DFT results

| Compound | Space group | Case | Method | Remark | Result |
|---|---|---|---|---|---|
| L12 ScPd3 | Pm-3m | averaged over orientations, single crystal with fully diffuse surfaces | PBEsol + a Boltzmann size-effect model | not checked against measurements; its bulk resistivity comes from a calculation that missed its lab check | 295 K resistivity of a 5 nm-thick film 25.7 micro-ohm cm; 295 K resistivity of a 10 nm-thick film 19.1 micro-ohm cm; 295 K resistivity of a 20 nm-thick film 15.3 micro-ohm cm; 295 K resistivity of a 50 nm-thick film 12.9 micro-ohm cm |
| NbS | P-6m2 | (11-20) top surface, current along [0001], single crystal with fully diffuse surfaces | r²SCAN + a Boltzmann size-effect model | not checked against measurements; its bulk resistivity comes from a calculation that missed its lab check | 295 K resistivity of a 5 nm-thick film 17.7 micro-ohm cm; 295 K resistivity of a 10 nm-thick film 15.2 micro-ohm cm; 295 K resistivity of a 20 nm-thick film 14.0 micro-ohm cm |
| SrAg5 | P6/mmm | (11-20) top surface, current along [0001], single crystal with fully diffuse surfaces | r²SCAN + a Boltzmann size-effect model | not checked against measurements; its bulk resistivity comes from a calculation that missed its lab check | 295 K resistivity of a 5 nm-thick film 10.4 micro-ohm cm; 295 K resistivity of a 10 nm-thick film 7.60 micro-ohm cm; 295 K resistivity of a 20 nm-thick film 6.11 micro-ohm cm |
| YAu2Si2 | I4/mmm, #139 | J ∥ [1-10] on (111), single crystal, Fuchs-Sondheimer-type diffuse surfaces with p = 0 | r²SCAN + a Boltzmann size-effect model | not checked against measurements; its bulk resistivity comes from a calculation that missed its lab check | 295 K resistivity of a 5 nm-thick film 35.9 micro-ohm cm; 295 K resistivity of a 10 nm-thick film 27.4 micro-ohm cm; 295 K resistivity of a 20 nm-thick film 22.8 micro-ohm cm |
| MgAl2 | I4_1/amd, #141 | J ∥ [1-10] on (110), single crystal, Fuchs-Sondheimer-type diffuse surfaces with p = 0 | r²SCAN + a Boltzmann size-effect model | not checked against measurements; its bulk resistivity comes from a calculation that missed its lab check | 295 K resistivity of a 5 nm-thick film 13.1 micro-ohm cm; 295 K resistivity of a 10 nm-thick film 9.42 micro-ohm cm; 295 K resistivity of a 20 nm-thick film 7.36 micro-ohm cm |
| RhZn | Pm-3m | averaged over orientations, single crystal with fully diffuse surfaces | PBEsol + a Boltzmann size-effect model | not checked against measurements; its bulk resistivity comes from a calculation that missed its lab check | 295 K resistivity of a 5 nm-thick film 11.7 micro-ohm cm; 295 K resistivity of a 10 nm-thick film 8.54 micro-ohm cm; 295 K resistivity of a 20 nm-thick film 6.79 micro-ohm cm; 295 K resistivity of a 50 nm-thick film 5.69 micro-ohm cm |
| WAlB | Cmcm | (110) top surface, current in that plane and perpendicular to [001], single crystal with fully diffuse surfaces | r²SCAN + a Boltzmann size-effect model | not checked against measurements; its bulk resistivity comes from a calculation that missed its lab check | 295 K resistivity of a 5 nm-thick film 129 micro-ohm cm; 295 K resistivity of a 10 nm-thick film 93.4 micro-ohm cm; 295 K resistivity of a 20 nm-thick film 73.8 micro-ohm cm |
| ReBe2 | P63/mmc | (10-11) top surface, current along [-12-10], single crystal with fully diffuse surfaces | r²SCAN + a Boltzmann size-effect model | not checked against measurements; its bulk resistivity comes from a calculation that missed its lab check | 295 K resistivity of a 5 nm-thick film 28.0 micro-ohm cm; 295 K resistivity of a 10 nm-thick film 22.6 micro-ohm cm; 295 K resistivity of a 20 nm-thick film 19.8 micro-ohm cm |
| MgNiGe | Pnma, #62 | no grain boundaries, completely diffuse surface scattering, orientation average | RPBE + a Boltzmann size-effect model | not checked against measurements; its bulk resistivity comes from a calculation that missed its lab check | 295 K resistivity of a 5 nm-thick film 38.9 micro-ohm cm; 295 K resistivity of a 10 nm-thick film 30.6 micro-ohm cm; 295 K resistivity of a 20 nm-thick film 26.2 micro-ohm cm; 295 K resistivity of a 50 nm-thick film 23.6 micro-ohm cm |
| W5Si3 | I4/mcm | (110) top surface, current in that plane and perpendicular to [001], single crystal with fully diffuse surfaces | r²SCAN + a Boltzmann size-effect model | not checked against measurements; its bulk resistivity comes from a calculation that missed its lab check | 295 K resistivity of a 5 nm-thick film 56.2 micro-ohm cm; 295 K resistivity of a 10 nm-thick film 50.3 micro-ohm cm; 295 K resistivity of a 20 nm-thick film 47.5 micro-ohm cm |
| Ca2Pd3Ge | R-3m, #166 | no grain boundaries, completely diffuse surface scattering, orientation average | r²SCAN + SOC + a Boltzmann size-effect model | not checked against measurements; its bulk resistivity comes from a calculation that missed its lab check | 295 K resistivity of a 5 nm-thick film 37.0 micro-ohm cm; 295 K resistivity of a 10 nm-thick film 26.5 micro-ohm cm; 295 K resistivity of a 20 nm-thick film 20.7 micro-ohm cm; 295 K resistivity of a 50 nm-thick film 17.1 micro-ohm cm |
| half-Heusler MgAuSn | - | J ∥ [10-1] on (111), single crystal, Fuchs-Sondheimer-type diffuse surfaces with p = 0 | r²SCAN + a Boltzmann size-effect model | not checked against measurements; its bulk resistivity comes from a calculation that missed its lab check | 295 K resistivity of a 5 nm-thick film 20.1 micro-ohm cm; 295 K resistivity of a 10 nm-thick film 13.8 micro-ohm cm; 295 K resistivity of a 20 nm-thick film 10.4 micro-ohm cm |
| Re2C | P6_3/mmc, #194 | no grain boundaries, completely diffuse surface scattering, orientation average | RPBE + a Boltzmann size-effect model | not checked against measurements; its bulk resistivity comes from a calculation that missed its lab check | 295 K resistivity of a 5 nm-thick film 21.9 micro-ohm cm; 295 K resistivity of a 10 nm-thick film 15.9 micro-ohm cm; 295 K resistivity of a 20 nm-thick film 12.6 micro-ohm cm; 295 K resistivity of a 50 nm-thick film 10.6 micro-ohm cm |
| Nb2B3 | Cmcm | averaged over orientations, single crystal with fully diffuse surfaces | PBEsol + a Boltzmann size-effect model | not checked against measurements; its bulk resistivity comes from a calculation that missed its lab check | 295 K resistivity of a 5 nm-thick film 21.9 micro-ohm cm; 295 K resistivity of a 10 nm-thick film 16.7 micro-ohm cm; 295 K resistivity of a 20 nm-thick film 13.8 micro-ohm cm; 295 K resistivity of a 50 nm-thick film 12.1 micro-ohm cm |
| WRh3 | P6_3/mmc, #194 | (10-10) surface orientation, in-plane transport direction orthogonal to [0001], no grain boundaries, purely diffuse surface scattering | r²SCAN + a Boltzmann size-effect model | not checked against measurements; its bulk resistivity comes from a calculation that missed its lab check | 295 K resistivity of a 5 nm-thick film 37.3 micro-ohm cm; 295 K resistivity of a 10 nm-thick film 30.3 micro-ohm cm; 295 K resistivity of a 20 nm-thick film 26.5 micro-ohm cm |
| half-Heusler MgNiSb | F-43m | (110) top surface, current in that plane and perpendicular to [1-10], single crystal with fully diffuse surfaces | r²SCAN + a Boltzmann size-effect model | not checked against measurements; its bulk resistivity comes from a calculation that missed its lab check | 295 K resistivity of a 5 nm-thick film 16.1 micro-ohm cm; 295 K resistivity of a 10 nm-thick film 12.8 micro-ohm cm; 295 K resistivity of a 20 nm-thick film 10.8 micro-ohm cm |
| Ru2Si | Pnma, #62 | J ∥ [100] on (010), single crystal, Fuchs-Sondheimer-type diffuse surfaces with p = 0 | r²SCAN + a Boltzmann size-effect model | not checked against measurements; its bulk resistivity comes from a calculation that missed its lab check | 295 K resistivity of a 5 nm-thick film 83.2 micro-ohm cm; 295 K resistivity of a 10 nm-thick film 69.4 micro-ohm cm; 295 K resistivity of a 20 nm-thick film 63.0 micro-ohm cm |
| CaAg | Cmcm, #63 | J ∥ [001] on (100), single crystal, Fuchs-Sondheimer-type diffuse surfaces with p = 0 | r²SCAN + a Boltzmann size-effect model | not checked against measurements; its bulk resistivity comes from a calculation that missed its lab check | 295 K resistivity of a 5 nm-thick film 12.6 micro-ohm cm; 295 K resistivity of a 10 nm-thick film 10.2 micro-ohm cm; 295 K resistivity of a 20 nm-thick film 8.87 micro-ohm cm |
| RuSb | Pnma, #62 | (100) surface orientation, in-plane transport direction orthogonal to [010], no grain boundaries, purely diffuse surface scattering | r²SCAN + a Boltzmann size-effect model | not checked against measurements; its bulk resistivity comes from a calculation that missed its lab check | 295 K resistivity of a 5 nm-thick film 87.6 micro-ohm cm; 295 K resistivity of a 10 nm-thick film 78.9 micro-ohm cm; 295 K resistivity of a 20 nm-thick film 75.1 micro-ohm cm |
| LiPt | P-6m2, #187 | (10-11) surface orientation, in-plane transport direction orthogonal to [-12-10], no grain boundaries, purely diffuse surface scattering | r²SCAN + a Boltzmann size-effect model | not checked against measurements; its bulk resistivity comes from a calculation that missed its lab check | 295 K resistivity of a 5 nm-thick film 33.2 micro-ohm cm; 295 K resistivity of a 10 nm-thick film 22.5 micro-ohm cm; 295 K resistivity of a 20 nm-thick film 16.5 micro-ohm cm |
| HfCo2Si2 | I4/mmm, #139 | (110) surface orientation, in-plane transport direction orthogonal to [1-10], no grain boundaries, purely diffuse surface scattering | r²SCAN + a Boltzmann size-effect model | not checked against measurements; its bulk resistivity comes from a calculation that missed its lab check | 295 K resistivity of a 5 nm-thick film 13.9 micro-ohm cm; 295 K resistivity of a 10 nm-thick film 10.8 micro-ohm cm; 295 K resistivity of a 20 nm-thick film 9.13 micro-ohm cm |
| LuNi4B | P6/mmm, #191 | J ∥ [0001] on (11-20), single crystal, Fuchs-Sondheimer-type diffuse surfaces with p = 0 | r²SCAN + a Boltzmann size-effect model | not checked against measurements; its bulk resistivity comes from a calculation that missed its lab check | 295 K resistivity of a 5 nm-thick film 14.3 micro-ohm cm; 295 K resistivity of a 10 nm-thick film 12.1 micro-ohm cm; 295 K resistivity of a 20 nm-thick film 11.0 micro-ohm cm |
| CaZn2Al2 | I4/mmm, #139 | (001) surface orientation, in-plane transport direction orthogonal to [100], no grain boundaries, purely diffuse surface scattering | r²SCAN + a Boltzmann size-effect model | not checked against measurements; its bulk resistivity comes from a calculation that missed its lab check | 295 K resistivity of a 5 nm-thick film 14.4 micro-ohm cm; 295 K resistivity of a 10 nm-thick film 11.2 micro-ohm cm; 295 K resistivity of a 20 nm-thick film 9.44 micro-ohm cm |
| B19 MoIr | Pmma, #51 | J ∥ [001] on (110), single crystal, Fuchs-Sondheimer-type diffuse surfaces with p = 0 | r²SCAN + a Boltzmann size-effect model | not checked against measurements; its bulk resistivity comes from a calculation that missed its lab check; the phonons aren't converged | 295 K resistivity of a 5 nm-thick film 19.6 micro-ohm cm; 295 K resistivity of a 10 nm-thick film 15.4 micro-ohm cm; 295 K resistivity of a 20 nm-thick film 13.3 micro-ohm cm |
| B2 ScAg | - | no grain boundaries, completely diffuse surface scattering, orientation average | r²SCAN + SOC + a Boltzmann size-effect model | not checked against measurements; its bulk resistivity comes from a calculation that missed its lab check | 295 K resistivity of a 5 nm-thick film 30.4 micro-ohm cm; 295 K resistivity of a 10 nm-thick film 25.0 micro-ohm cm; 295 K resistivity of a 20 nm-thick film 22.4 micro-ohm cm; 295 K resistivity of a 50 nm-thick film 21.0 micro-ohm cm |
| TiPt8 | I4/mmm | (101) top surface, current in that plane and perpendicular to [11-1], single crystal with fully diffuse surfaces | r²SCAN + a Boltzmann size-effect model | not checked against measurements; its bulk resistivity comes from a calculation that missed its lab check | 295 K resistivity of a 5 nm-thick film 21.6 micro-ohm cm; 295 K resistivity of a 10 nm-thick film 17.2 micro-ohm cm; 295 K resistivity of a 20 nm-thick film 14.8 micro-ohm cm |
| Ni3Sb | Pmmn, #59 | averaged over crystal orientations, single-crystalline, specularity p = 0, a axis shorter than b | r²SCAN + a Boltzmann size-effect model | not checked against measurements; its bulk resistivity comes from a calculation that missed its lab check | 295 K resistivity of a 5 nm-thick film 20.7 micro-ohm cm; 295 K resistivity of a 10 nm-thick film 16.3 micro-ohm cm; 295 K resistivity of a 20 nm-thick film 13.9 micro-ohm cm; 295 K resistivity of a 50 nm-thick film 12.6 micro-ohm cm |
| LuNi2Si2 | I4/mmm | averaged over orientations, single crystal with fully diffuse surfaces | r²SCAN + SOC + a Boltzmann size-effect model | not checked against measurements; its bulk resistivity comes from a calculation that missed its lab check | 295 K resistivity of a 5 nm-thick film 28.4 micro-ohm cm; 295 K resistivity of a 10 nm-thick film 23.1 micro-ohm cm; 295 K resistivity of a 20 nm-thick film 20.3 micro-ohm cm; 295 K resistivity of a 50 nm-thick film 18.8 micro-ohm cm |
| ZrGa2-type Al2Ti | - | (011)-oriented top face, current lying in the (011) plane and normal to [100], single-crystalline, specularity p = 0, a axis shorter than b | r²SCAN + a Boltzmann size-effect model | not checked against measurements; its bulk resistivity comes from a calculation that missed its lab check | 295 K resistivity of a 5 nm-thick film 32.8 micro-ohm cm; 295 K resistivity of a 10 nm-thick film 25.3 micro-ohm cm; 295 K resistivity of a 20 nm-thick film 21.2 micro-ohm cm |
| L12 Ag3In | - | (001) surface orientation, in-plane transport direction orthogonal to [100], no grain boundaries, purely diffuse surface scattering | r²SCAN + a Boltzmann size-effect model | not checked against measurements; its bulk resistivity comes from a calculation that missed its lab check | 295 K resistivity of a 5 nm-thick film 12.0 micro-ohm cm; 295 K resistivity of a 10 nm-thick film 9.12 micro-ohm cm; 295 K resistivity of a 20 nm-thick film 7.46 micro-ohm cm |
| D022 VNi3 | I4/mmm, #139 | J ∥ [1-10] on (111), single crystal, Fuchs-Sondheimer-type diffuse surfaces with p = 0 | r²SCAN + a Boltzmann size-effect model | not checked against measurements; its bulk resistivity comes from a calculation that missed its lab check | 295 K resistivity of a 5 nm-thick film 28.7 micro-ohm cm; 295 K resistivity of a 10 nm-thick film 21.3 micro-ohm cm; 295 K resistivity of a 20 nm-thick film 17.4 micro-ohm cm |
| L12 ZrRh3 | Pm-3m, #221 | no grain boundaries, completely diffuse surface scattering, orientation average | PBEsol + a Boltzmann size-effect model | not checked against measurements; its bulk resistivity comes from a calculation that missed its lab check | 295 K resistivity of a 5 nm-thick film 18.7 micro-ohm cm; 295 K resistivity of a 10 nm-thick film 15.0 micro-ohm cm; 295 K resistivity of a 20 nm-thick film 13.1 micro-ohm cm; 295 K resistivity of a 50 nm-thick film 12.0 micro-ohm cm |